First-principles data

Task: estimate the r²SCAN+rVV10 result for the tetragonal LaOBr(001)/hexagonal Ru(10-10) interface (remark: this method missed its lab check).
Answer: bulk-crystal DC dielectric constant of the film material in the thickness direction 11.1 and bulk electronic dielectric constant of the film material normal to the interface 4.27

Task: estimate the r²SCAN+rVV10 result for the ferroelectric orthorhombic ZrO₂(100)/bcc Mo(100) interface (remark: this method missed its lab check).
Answer: bulk-crystal DC dielectric constant of the film material in the thickness direction 21.5 and bulk electronic dielectric constant of the film material normal to the interface 4.96

Q: What does r²SCAN+rVV10 give for the SiO₂(101) (P4₁2₁2)/hexagonal Co(0001) interface (remark: this method missed its lab check)?
A: The bulk-crystal DC dielectric constant of the film material in the thickness direction is 4.01 and the bulk electronic dielectric constant of the film material normal to the interface is 2.25.

Q: What does r²SCAN+rVV10 give for I-42d SiO2(100) on monolayer MoSe2 (remark: this method missed its lab check)?
A: The bulk-crystal DC dielectric constant of the film material in the thickness direction is 3.75 and the bulk electronic dielectric constant of the film material normal to the interface is 2.20.

Task: estimate the r²SCAN+rVV10 result for P-3m1 La2O3(0001) on Fm-3m TiN(100) (remark: this method missed its lab check).
Answer: bulk-crystal DC dielectric constant of the film material in the thickness direction 24.9 and bulk electronic dielectric constant of the film material normal to the interface 4.42

Task: estimate the r²SCAN+rVV10 result for R-3c Ga2O3(0001) on P4/mmm TiAl(101) (remark: this method missed its lab check).
Answer: bulk-crystal DC dielectric constant of the film material in the thickness direction 17.9 and bulk electronic dielectric constant of the film material normal to the interface 3.95

Q: What does r²SCAN+rVV10 give for the cubic MgAl₂O₄(100)/fcc Ag(100) interface (remark: this method missed its lab check)?
A: The bulk-crystal DC dielectric constant of the film material in the thickness direction is 7.88 and the bulk electronic dielectric constant of the film material normal to the interface is 2.94.

Q: What does r²SCAN+rVV10 give for the cubic ZrO₂(110) (distorted by relaxation)/fcc Au(110) interface (remark: this method missed its lab check)?
A: The bulk-crystal DC dielectric constant of the film material in the thickness direction is 37.8 and the bulk electronic dielectric constant of the film material normal to the interface is 5.33.

Task: estimate the r²SCAN+rVV10 result for the ferroelectric orthorhombic HfO₂(100)/bcc W(100) interface (remark: this method missed its lab check).
Answer: bulk-crystal DC dielectric constant of the film material in the thickness direction 18.5 and bulk electronic dielectric constant of the film material normal to the interface 4.67

Task: estimate the r²SCAN+rVV10 result for P41212 TeO2(100) on Fm-3m Ni(100) (remark: this method missed its lab check).
Answer: bulk-crystal DC dielectric constant of the film material in the thickness direction 21.1 and bulk electronic dielectric constant of the film material normal to the interface 5.02

Task: estimate the r²SCAN+rVV10 result for Fm-3m ZrO2(110), distorted by relaxation, on P42/mnm RuO2(100) (remark: this method missed its lab check).
Answer: bulk-crystal DC dielectric constant of the film material in the thickness direction 37.8 and bulk electronic dielectric constant of the film material normal to the interface 5.33

Q: What does r²SCAN+rVV10 give for the hexagonal Si₃N₄(10-10)/hexagonal Ti(0001) interface, which rearranged (remark: this method missed its lab check)?
A: The bulk-crystal DC dielectric constant of the film material in the thickness direction is 7.77 and the bulk electronic dielectric constant of the film material normal to the interface is 4.01.